First-principles data

AgInAl2Te5 (space group P1) / HSE06 with spin-orbit coupling / HSE06 Rashba coefficient αR at the CBM: 0.22 eV Å / fraction of the CBM spin texture along a single axis (HSE06): 81 % / overall weight of one spin axis in the CB-edge spin texture with the HSE06 hybrid functional: 81 % / valley splitting energy at the top of the valence band with the HSE06 hybrid functional: 0.000 meV / HSE06+SOC band gap indirectness (E_dir − Eg): 0.01 eV